First-principles data

CH2CH2I on Cl/Mo(110) at an Cl precoverage of 8.9 atoms/nm², 1.12 nm² cell by rev-vdW-DF2 (remark: this method missed its lab check on clean surfaces; the layer rearranges into a higher form than its reference, and a lower one may exist) → formation energy (gas-phase references: CH4, HI, H2) 2.32 eV
adsorbed CH3N on Al/Ru-terminated RuAl(110) by rev-vdW-DF2 (remark: this method missed its lab check) → formation energy (gas-phase references: CH4, NH3, H2) 0.15 eV
RhCl adsorbed on the mixed aluminum/rhodium-terminated (110) face of RhAl already covered with 4.0 chlorine atoms per square nanometer, 1.01 nm² cell by RPBE//rev-vdW-DF2 (remark: the same calculation in rev-vdW-DF2 missed its lab check on clean surfaces) → energy of formation from Rh(s), HCl(g) and H2(g) 0.22 eV, coverage-induced change in adsorption energy from the clean surface (positive if weaker) 0.19 eV
Hf(MeCp) adsorbed on Hf/N-terminated HfN(100) by optB88-vdW//rev-vdW-DF2 (remark: the same calculation in rev-vdW-DF2 missed its lab check) → energy of formation from Hf(s), CH4(g) and H2(g) 5.48 eV